optB88-vdW//r²SCAN+rVV10 predicts that the reaction Mo(PhEt)2 → Mo(PhEt)* + PhEt* (Mo(PhEt)2 = bis(ethylbenzene)molybdenum) at a full inhibitor layer of butanal (bound by butanal → C4H7O* + ½ H2; 5.6 per nm²), less one molecule per cell, on clean (100) surface of TiN (slab cell with a surface area of 1.78 nm²) (remark: not checked against measurements; from a constrained structure, not a true saddle) has a transition-state energy relative to the separated reactants of 7.31 eV and an inhibitor-induced shift in transition-state energy (inhibited minus uninhibited surface, each at its best site) of 7.47 eV.
rev-vdW-DF2//r²SCAN+rVV10 gives the reaction Ru(tmm)(CO)3 → C7H5O3Ru* + H* (by C-H scission; Ru(tmm)(CO)3 = tricarbonyl(trimethylenemethane)ruthenium) at a full inhibitor layer of butanethiol (bound by BuSH → C4H9S* + ½ H2; 6.1 per nm²), less one molecule per cell, on clean W(110) surface (slab cell with a surface area of 1.48 nm²) (remark: not checked against measurements; the reference layer relaxed to a lower form) a transition-state energy relative to the separated reactants of 1.52 eV, an activation energy Ea referenced to the adsorbed state of 1.99 eV, an inhibitor-induced shift in transition-state energy (inhibited minus uninhibited surface, each at its best site) of 6.52 eV and an energy change of reaction from isolated reactants to adsorbed products of 0.42 eV.
rev-vdW-DF2//r²SCAN+rVV10 predicts that the reaction O-H* + HfCp(OMe)3 → O-Hf(OMe)3* + CpH (HfCp(OMe)3 = (cyclopentadienyl)trimethoxohafnium) at a full inhibitor layer of (dimethylamino)trimethylsilane (bound by SiMe3(NMe2) + H* → SiC3H9* + C2H7N; 2.5 per nm²), less one molecule per cell, on amorphous HfO2 with 6.7×10¹⁴ OH/cm² (slab cell with a surface area of 1.19 nm²) (remark: not checked against measurements; one patch of a glass that a learned potential made) has a transition-state energy relative to the separated reactants of -0.22 eV, an activation energy Ea referenced to the adsorbed state of 0.97 eV, an inhibitor-induced shift in transition-state energy (inhibited minus uninhibited surface, each at its best site) of 1.06 eV, an energy change of reaction from isolated reactants to adsorbed products of -1.77 eV and an overall reaction energy, separated reactants to separated products of -1.34 eV.
r²SCAN+rVV10 gives the reaction [C6H6N]* + Si2Cl6 → Cl* + [C6H6N]Si(SiCl3)Cl2 at a full inhibitor layer of aniline (bound by aniline → C6H6N* + ½ H2; 5.4 per nm²), less one molecule per cell, on bare Cu(111) (1.48 nm² cell) (remark: not checked against measurements; a higher saddle may lie on the way; a lower path may exist; from a constrained structure, not a true saddle; the top may be a constrained point on the way into the layer) a transition-state energy relative to the separated reactants of 2.27 eV.